Relaxed structures from a DFT study of the aqueous cleavage of the Si-Si bond of SiH3-SiH3 (a cluster model of silicon) by HF; no further explicit waters

They can include metastable forms and fragments. Learned potentials proposed many of the starting structures.

The reactants' complex (1 F, 7 H and 2 Si atoms, singlet), relaxed in B3LYP-D4 in a continuum of water:
10
pbc="F F F"
Si -0.127 -0.616 -0.587
Si -1.342 -0.178 1.372
F 3.303 1.804 -1.711
H -1.012 -0.574 -1.781
H 0.936 0.413 -0.763
H 0.526 -1.949 -0.519
H -2.404 -1.202 1.557
H -1.981 1.162 1.293
H -0.441 -0.208 2.554
H 2.541 1.348 -1.415

The products' complex (1 F, 7 H and 2 Si atoms, singlet), relaxed in B3LYP-D4 in a continuum of water:
10
pbc="F F F"
Si 0.842 1.073 -1.309
Si -0.859 -1.119 1.365
F 1.104 2.099 -2.553
H -0.619 1.024 -1.099
H 1.385 -0.239 -1.715
H 1.549 1.629 -0.138
H -1.576 0.067 1.892
H -1.649 -1.742 0.276
H -0.636 -2.101 2.454
H 0.459 -0.692 0.828
